Calculated properties

crystal, space group, theory, net spin moment [μ_B/atom]
FMnRaSb, "P4/nmm, no. 129", r2SCAN+rVV10, 0.00
AgCoF6Ru, "P-31c, no. 163", r2SCAN+U, 0.00
CsF6MgPd, "Imma, no. 74", r2SCAN meta-GGA, 0.00
Pu3Rb3S8V, "R-3m, no. 166", r2SCAN+rVV10, 1.07
PdTi3, "Pm-3n, no. 223", r2SCAN meta-GGA, 0.13
C5H6MnN8, "Fdd2, no. 43", r2SCAN+rVV10, 0.00
La2CoCu2, C2/m, r2SCAN meta-GGA, 0.00
Bi2O8RuY, "Cmmm, no. 65", r2SCAN meta-GGA, 0.00
C6Mn2N6Os, "P-31m, no. 162", r2SCAN meta-GGA, 0.00
CrPPd5, "P4/mmm, no. 123", r2SCAN meta-GGA, 0.00
AuFe4Pt5, "P4/mmm, no. 123", r2SCAN meta-GGA, 1.46
BiF8Pd2, "C2/m, no. 12", r2SCAN+rVV10, 0.00
CsCl-type LaCd, Pm-3m, r2SCAN meta-GGA, 0.23
Ir3RhSr2, "R-3m, no. 166", r2SCAN meta-GGA, 0.00
Cs3F7Pu, "Cm, no. 8", r2SCAN+U, 0.36
Am2BaMn2O7, "I4/mmm, no. 139", r2SCAN+U, 0.00